DFT results

Q: What does HSE06 give for B on Si's site next to interstitial Na in α-quartz SiO2 [P3221] (charge -1, spin 1/2, about C1 symmetry, nucleus: O with 2 Si at 1.61 to 1.71 Å, 1.71 Å from the atom with the most spin) (remark: this charge is never the stable one)?
A: The principal component of A(¹⁷O) with the smallest absolute value is -95.3 MHz, the ¹⁷O principal hyperfine coupling constant (middle by magnitude) is -97.8 MHz, the ¹⁷O HFC principal value A<sub>ii</sub> (greatest in magnitude) is -165 MHz and the core-polarisation term of the isotropic ¹⁷O HFCC is 16.5 MHz.

Task: estimate the HSE06 on r²SCAN+rVV10 geometries result for a freestanding (001)-oriented tetragonal HfO<sub>2</sub> (P42/nmc) thin film with a thickness of 6 cation layers (orientation given for a 3.6 × 3.6 × 5.2 Å bulk cell, top and bottom each with 1 × (O exchanged for 2 F) per 25 Å²) (remark: not checked against measurements; the film left that phase as it relaxed, and what it became depends on the search; the bare film is only metastable).
Answer: reaction energy relative to the bare film per O replaced by 2 F, consuming HF and releasing H<sub>2</sub>O (negative if favorable) -2.886 eV